Simulation summary

CdIBr (space group Pmn21, orthorhombic) by HSE06+D3 → calculated least direct gap 2.76 eV, density 5.67 g/cm³, energy above competing phases 37 meV/atom
potassium fluoride KF2 (space group C2/m, monoclinic) by r2SCAN+rVV10 → calculated least direct gap 1.62 eV
AgKTeO3 (space group R3c, rhombohedral) by HSE06 → calculated least direct gap 4.10 eV
Cu2ZrBr6 (space group R-3) by HSE06 → calculated least direct gap 2.77 eV
Ba2TaSbO6 (space group R3) by HSE06 → calculated least direct gap 4.09 eV, density 6.80 g/cm³, energy above competing phases 116 meV/atom
KTeF5 (space group Cm, monoclinic) by HSE06 → calculated least direct gap 7.11 eV
Pb2MgTeO6 (space group Fm-3m) by HSE06 → calculated least direct gap 4.22 eV
GeP2 (space group I-42m, tetragonal) by HSE06 → calculated least direct gap 2.35 eV
Sn2TeCl2 (space group P-3m1) by HSE06 → calculated least direct gap 1.86 eV
USr2N3F (space group P21/c, monoclinic), NM calculation by r2SCAN → calculated least direct gap 1.18 eV
Cs2CuNbTe4 (space group Fddd) by HSE06 → calculated least direct gap 1.94 eV, calculated band gap with spin-orbit coupling 1.75 eV
InTaP2O8 (space group P21/c, monoclinic) by r2SCAN → calculated least direct gap 2.27 eV
lead tin selenide Pb4SnSe5 (space group I4/m, tetragonal) by HSE06 → calculated least direct gap 0.41 eV
PbBI5 (space group P4/n, tetragonal) by HSE06 → calculated least direct gap 2.61 eV
SrMgHgP2 (space group P21/m) by r2SCAN → calculated least direct gap 0.75 eV
RhWO4 (space group Cmmm) by r2SCAN+U → calculated least direct gap 0.26 eV
NaLi2As (space group P63/mmc) by r2SCAN → calculated least direct gap 1.45 eV
BiPO4 (space group P21/m) by HSE06 → calculated least direct gap 5.55 eV
mercury vanadium oxide HgV2O6 (space group C2/m, monoclinic) by HSE06 → calculated least direct gap 3.30 eV
Sr2La2P3H (space group R-3m) by HSE06 → calculated least direct gap 1.15 eV, density 4.19 g/cm³, energy above competing phases 55 meV/atom
rubidium sodium molybdenum oxide RbNaMo3O10 (space group Pnma, orthorhombic) by HSE06 → calculated least direct gap 4.46 eV
PoO2 (space group P-3m1, trigonal) by HSE06 → calculated least direct gap 2.70 eV
BiKTeS (space group R3m, rhombohedral) by HSE06 → calculated least direct gap 2.06 eV
CsRb2H6B (space group P3m1, trigonal) by HSE06 → calculated least direct gap 4.02 eV